Computed values

When an added germanium atom in amorphous SiO2 with OH/Si = 1/6 (charge 0, mean over cells) is calculated with r²SCAN (remark: the glass is a bond-switching model), the Bader charge of Ge at the start of migration is 1.32 e, the total magnetic moment in the initial state of migration is 0.0 Bohr magnetons, the d_min(Ge–X), X = any atom, migration initial state is 1.74 Å and the strain energy of the glass in the initial state of migration is 6.31 eV. We ran r²SCAN on substitutional Ge on the Ta site in tantalum mononitride [#187] and found that its Bader charge on Ge is 0.56 e, its magnetic moment on the Ge atom is 0 Bohr magnetons, its relaxation volume ΔV_rel is 1.1 Å^3, its closest Ge-N contact is 2.35 Å and its closest Ge-Ta contact is 2.89 Å. When an additional germanium atom in the amorphous Ta50C25N25 matrix (relaxed from the largest voids, mean over sites) is calculated with r²SCAN (remark: a learned potential made the glass), the Bader charge of Ge at its equilibrium site is -0.57 e, the Ge Bader volume at the local minimum is 17.0 Å^3, the atomic magnetic moment of Ge at a local energy minimum is 0 Bohr magnetons and the distance from Ge to its nearest neighbor at rest is 2.27 Å. We ran r²SCAN on diffusion of the Ge_N-V_N complex in TiTaN2 [#141] (an ordered alloy) and found that its net Bader charge of the Ge atom in the transition state is -1.11 e, its magnetic moment of Ge at the transition state is 0 Bohr magnetons, its relaxation volume at the saddle point is 17.1 Å^3, its minimum Ge-Ti distance at the transition state is 2.22 Å, its minimum Ge-Ta distance at the transition state is 2.34 Å and its minimum Ge-N distance at the transition state is 2.59 Å. We ran r²SCAN on N on Ge's site next to a vacancy of Ge in diamond-cubic Ge [Fd-3m] (at the measured lattice, charge -1, atom: Ge with 1 N at 1.95 Å and 3 Ge at 2.47 to 2.53 Å, 2.0 Å from the defect) (remark: the ground state's spin is unsure) and found that its ground-state Bader charge of Ge is 0.50 e and its change in Ge Bader charge relative to the perfect crystal is 0.50 e. When Ge interstitial migration in trinickel silicide [#221] is calculated with r²SCAN, the net Bader charge of the Ge atom in the transition state is -0.05 e, the magnetic moment of Ge at the transition state is 0 Bohr magnetons, the relaxation volume at the saddle point is 24.5 Å^3, the minimum Ge-Ni distance at the transition state is 2.10 Å and the minimum Ge-Si distance at the transition state is 2.34 Å. We ran r²SCAN on Ge migration by the vacancy mechanism in RuTi [Pm-3m] (on Ru's site, paired with a vacancy of Ru) and found that its net Bader charge of the Ge atom in the transition state is -1.17 e, its magnetic moment of Ge at the transition state is 0 Bohr magnetons, its relaxation volume at the saddle point is 3.4 Å^3, its minimum Ge-Ti distance at the transition state is 2.68 Å and its minimum Ge-Ru distance at the transition state is 2.98 Å. When an extra Ge atom in amorphous Ru72B28 (relaxed from the largest voids, mean over sites) is calculated with r²SCAN (remark: a learned potential made the glass), the Bader charge of Ge at its equilibrium site is 0.31 e, the Ge Bader volume at the local minimum is 12.2 Å^3, the atomic magnetic moment of Ge at a local energy minimum is 0 Bohr magnetons and the distance from Ge to its nearest neighbor at rest is 2.37 Å. When an added Ge atom in IrO2 [P42/mnm] (having taken the site of one Ir, which it pushed off) is calculated with r²SCAN, the Bader charge on Ge is 2.23 e, the magnetic moment on the Ge atom is 0 Bohr magnetons, the relaxation volume ΔV_rel is 13.5 Å^3 and the closest Ge-O contact is 1.73 Å.